Compound  Space group  System  measured  Theory  Remark  Result
adsorbed CH2N on Si-terminated Mo5Si3(110)  -  -  -  rev-vdW-DF2  -  net Bader charge on the adsorbate -1.23 e; work function change on adsorption (one adsorbate per 1.01 nm²) -0.26 eV; highest harmonic wavenumber of the adsorbate 3071 cm-1
Ir1 Si1  Pnma, no. 62  O atoms randomly occupying interstitial sites, concentration of 3.0 per 100 host sites  -  DFT-PBEsol  -  density 12.7 g/cm³; volume change from the perfect crystal with as many sites (uncertain by 0.5 points or more) 2.9 %
F occupying the oxygen site in amorphous 1:1:2 In-Ga-Zn oxide  -  charge state +1, fluoride ion, bond lengths F–Ga 1.90 Å, F–Zn 2.21 and 2.31 Å  -  DFT (r2SCAN)  a learned potential made the glass  highest harmonic wavenumber of the defect's atoms, with the host held 391 cm-1; Bader charge of that F -0.79 e
NH2 adsorbed on Ir(111) precovered with 7.8 O per nm²  -  1.03 nm² cell  -  rev-vdW-DF2  -  net Bader charge on the adsorbate -0.15 e; work function change on adsorption -0.50 eV; highest harmonic wavenumber of the adsorbate 3430 cm-1
bare Cu(111)  -  (cyclopentadienyl)tris(dimethylamido)hafnium adsorbed on a full inhibitor layer of hexafluoroacetylacetone (enol) (bound by Hhfac → C5HO2F6* + ½ H2; 2.7 per nm²), less one molecule per cell,, 1.48 nm² cell, gas at 10 Pa  -  transition-state theory on optB88-vdW//r2SCAN+rVV10  not checked against measurements; the inhibitors move aside, over an unknown barrier; with estimated vibrations  log10 of the equilibrium fractional coverage by the intact molecule, ignoring reactions (250 °C) -2.4
a-InGaZnO (In:Ga:Zn = 1:3:6)  -  O atom (bonded to 4 Zn; 2.51 Å from the defect) at an O vacancy holding two H (charge 0; as two H on metals; the missing O was bonded to 1 Ga and 3 Zn; nearest metals Ga at 1.9 Å, Zn at 2.0 Å, Zn at 2.0 Å, Zn at 2.3 Å and Ga at 3.4 Å)  -  HSE06 on r2SCAN geometries  such values missed their lab check; a learned potential made the glass  quadrupole coupling C_Q of ¹⁷O -3.12 MHz
Si(100)-p(2×2) (clean, buckled dimers)  -  S atom (bonded to 2 O) of intact adsorbed SO2, θ = 0.85 nm⁻²  -  r2SCAN on r2SCAN+rVV10 geometries  less sure, as electrons probably drifted into a level that the hole pulls down  Bader charge of S (with the core hole, counting its charge) 0.95 e; adsorbate's gain of Bader electrons with the core hole (which overstates the charge transfer) 0.41
Al_4/(2×2)-O/Ru(0001) (θ_O = 0.25 ML, O at hcp sites)  -  -  -  r2SCAN+rVV10  the slab's magnetism may be an artefact; this method missed its lab check; reactions weren't searched for, so a lower one may exist  energy of a form that breaks surface bonds, relative to the lowest intact form -3.48 eV
HCl on fluorinated wurtzite ZnO(10-10) with 11.9 F/nm²  -  non-dissociative adsorption, θ = 0.75 nm⁻²  -  r2SCAN+rVV10 in VASP  not checked against measurements; the surface is metastable, as it has a lower form; at best metastable, as a reacted form is lower in r2SCAN+rVV10  adsorption energy (negative if bound) -0.46 eV
ordered Hf0.5Zr0.5O2  Pc, no. 7  substitutional Fe on the Hf site, polar orthorhombic phase, Hf and Zr in alternate (001) planes, charge 0, spin 3, about C1 symmetry, nucleus: O with 2 Zr at 2.02 to 2.15 Å and 1 Fe at 2.03 Å, 2.03 Å from the atom with the most spin  -  hybrid DFT (HSE06)  a lower, rearranged state exists  isotropic ¹⁷O hyperfine coupling a -10.2 MHz; axial ¹⁷O hyperfine coupling b (A∥ = a + 2b) -2.62 MHz; net spin on the atom (in its Voronoi cell) 0.126 electrons; net s spin on the atom (in its PAW sphere) 0.008 electrons; net p spin on the atom (in its PAW sphere) 0.103 electrons
non-crystalline InGaZnO4  -  O atom (bonded to 2 Ga and 1 Zn; 3.02 Å from the defect) at interstitial H (charge +1; as a hydroxyl; nearest metals Ga at 2.4 Å, Zn at 2.6 Å, Ga at 2.6 Å, Ga at 3.1 Å and Zn at 3.1 Å)  -  HSE06 on r2SCAN geometries  such values missed their lab check; a learned potential made the glass  quadrupole coupling C_Q of ¹⁷O 5.19 MHz
gaseous nacnac  -  name: the neutral radical of the N,N'-dimethyl-2,4-pentanediiminato ligand  -  binary-encounter-Bethe (BEB) theory on Hartree-Fock orbitals with an ωB97M-V threshold  not checked against measurements  total electron-impact ionization cross section at 8 eV 0.0310 Å²; total electron-impact ionization cross section at 10 eV 0.250 Å²; total electron-impact ionization cross section at 12 eV 0.809 Å²; total electron-impact ionization cross section at 15 eV 2.23 Å²; total electron-impact ionization cross section at 20 eV 6.36 Å²; total electron-impact ionization cross section at 30 eV 13.0 Å²
the gas-phase ligand exchange NbF5 + SiH2Cl2 → NbClF4 + SiH2ClF  -  -  -  transition-state theory with Eckart tunneling on PBE0-D3(BJ)//ωB97X-D3(BJ)  not checked against measurements  log10 of the rate constant in cm³ molecule⁻¹ s⁻¹ (100 °C, high-pressure limit) -21.4; log10 of the rate constant in cm³ molecule⁻¹ s⁻¹ (200 °C, high-pressure limit) -20.0; log10 of the rate constant in cm³ molecule⁻¹ s⁻¹ (300 °C, high-pressure limit) -19.0; log10 of the rate constant in cm³ molecule⁻¹ s⁻¹ (400 °C, high-pressure limit) -18.2
monoclinic HfO2  -  substitutional C on the O site neighboring substitutional F on the O site, charge-state-specific ground-state geometry  -  hybrid DFT (HSE06)  not checked against measurements  relaxation volume (charge +2, Fermi level at the valence band top) 2.6 Å³; relaxation volume (charge +2, Fermi level at the conduction band bottom) 2.7 Å³
one Na atom on free-standing single-layer 1H-MoS2 with a lone substitutional Nb on one Mo position  -  -  -  rev-vdW-DF2 on r2SCAN+rVV10 geometries  not checked against measurements  barrier to pass through the sheet from where it lands 9.35 eV
wurtzite Al0.67Sc0.33N with Y on 8.33% of the cation sites  -  stress-free, one quasi-random Al28Sc16Y4N48 cell, uniform polarization reversal through the layered hexagonal structure  -  r2SCAN+rVV10  this method missed its lab check; real films switch at far lower fields  intrinsic coercive field from the path's steepest slope (forward) 12.6 MV/cm; intrinsic coercive field from the path's steepest slope (backward) 12.6 MV/cm
amorphous SiCN:H dielectric whose H atomic fraction is 21% (represented by Si46N32C26H28)  -  reaction Si-N + NH3 → Si-NH2 + H-N of one molecule with one Si-N bond, one site chosen for a low TS energy: bond length 1.84 Å, Si under attack bound to 1 N and 3 C, departing N bound to 3 Si at 84° and 132° from the bond  -  r2SCAN on r2SCAN+rVV10 geometries  not checked against measurements; the glass is a bond-switching model; this glass's gap and easiest reactions may be those of defects  energy of the molecule beside the bond before it reacts (relative to the free gas and the empty glass) -0.08 eV
amorphous Ga-Zn oxide (Ga:Zn = 5:1)  -  O atom (bonded to 2 Ga and 1 Zn at 1.86 to 1.95 Å), defect-free, quenched sample 1  -  HSE06 on r2SCAN geometries  such values missed their lab check; a learned potential made the glass  quadrupole coupling C_Q of ¹⁷O 4.52 MHz
a shorted capacitor of polar (Pca21) HfO2 (001) between VO2-ended SrVO3(001) electrodes  -  8 cation planes thick, cubic perovskite SrVO3 strained to fit the film, abrupt single-domain model, polarization counted from cubic fluorite  -  r2SCAN+rVV10  not checked against measurements  lower principal strain of the electrode to fit the film (positive if tensile) -7.2 %; higher principal strain of the electrode to fit the film (positive if tensile) -3.3 %
beta-Ga2O3 (C2/m) containing 3.2×10²¹ molybdenum atoms per cubic centimeter in place of 8.33% of its gallium atoms  -  periodically repeated neutral dopants, site with 6 O neighbors, r2SCAN lattice constants of the pristine host, no SOC  -  LAK on r2SCAN geometries  not checked against measurements  calculated mean energy of the second-lowest majority-spin impurity band in the gap (above the valence band edge) 2.65 eV; calculated bottom of the second-lowest majority-spin impurity band in the gap (above the valence band edge) 2.53 eV; calculated top of the second-lowest majority-spin impurity band in the gap (above the valence band edge) 2.74 eV; filling of the second-lowest majority-spin impurity band in the gap 100 %; share on Mo of the second-lowest majority-spin impurity band in the gap 79 %; share on Mo's neighbors of the second-lowest majority-spin impurity band in the gap 15 %
Si2 Ti1  Fddd, no. 70  Ti-on-Si antisite defect, axes labelled so that c > b > a  -  PBEsol + dilute-defect thermodynamics with r2SCAN vibrations  not checked against measurements  log10 of the equilibrium concentration per lattice site at 400 °C (stoichiometric crystal) -17.3; log10 of the equilibrium concentration per lattice site at 400 °C (0.2 at.% excess Si) -32.8; log10 of the equilibrium concentration per lattice site at 400 °C (0.2 at.% excess Ti) -2.7
Pt1 Si1(110) surface  Pnma, no. 62  outer planes as cut: Si/Si/Pt2/Si at depths of 0.0/0.4/1.0/1.5 Å, axes: 5.7 × 3.6 × 6.0 Å  Pt1 Si1 (Pnma): work function = 4.97 eV  rev-vdW-DF2  not checked against measurements  work function 4.9 eV
loss of a C atom from COH* to the Al-terminated Al3Ta(110) surface, leaving OH* + C*  -  -  -  rev-vdW-DF2  not checked against measurements  reaction energy (each species adsorbed separately) -1.27 eV
Ir3 Mo1  P6_3/mmc, no. 194  -  -  DFT-PBEsol  not checked against measurements  electron-phonon coupling constant λ 0.369; transport electron-phonon coupling constant λ_tr (along a) 0.372; transport electron-phonon coupling constant λ_tr (along c) 0.383; logarithmic average phonon energy ω_log 19.3 meV